DFT results

compound	space group	system	method	remark	result
Zn2SnGeP4	I-4	at 600 K	r²SCAN	-	κ$_{lat}$ (a axis) 14 W m⁻¹ K⁻¹; κ$_{L}$ along b 14 W m⁻¹ K⁻¹; lattice thermal conductivity along the c axis 14 W m⁻¹ K⁻¹
6-manganese tetraphosphide	-	conduction electrons	r²SCAN+SOC	The undoped crystal's own electrons and holes change the coefficient by 10 μV/K or more up to 10¹⁸ per cm³ at 600 K and up to 10²⁰ at 900 K, and the second set's often at heavier doping and lower temperature too. Those values, of which some even have their sign reversed, hang on the gap, and on giving electrons and holes the same relaxation time. r2SCAN usually makes a gap too narrow. HSE06 gives these bands a gap of 1.61 eV	Seebeck coefficient S at T = 600 K and doping concentration 1e+18 cm⁻³ -422 μV K⁻¹; Seebeck coefficient S at T = 600 K and doping concentration 1e+19 cm⁻³ -522 μV K⁻¹; Seebeck coefficient S at T = 600 K and doping concentration 1e+20 cm⁻³ -330 μV K⁻¹; Seebeck coefficient S at T = 600 K and doping concentration 1e+21 cm⁻³ -139 μV K⁻¹
Sr2CaSnSe4	P2/m	-	r²SCAN and r²SCAN+rVV10	-	optical dielectric constant 6.46; ε$_{0}$ − ε$_{∞}$ 16.0; refraction index 2.54; birefringence magnitude 0.103; optical reflectivity at photon energies below E$_{g}$ 0.189; high-frequency polarizability α$_{∞}$ 35.2 Å³ per formula unit
boron carbide (B$_{4}$C)	Cm, #8	hole-type charge carriers	r²SCAN+SOC	-	peak relaxation-time-normalized power factor at 300 K with S at least 100 μV K⁻¹ in absolute value 3.7 ×10¹⁰ W/(m K² s)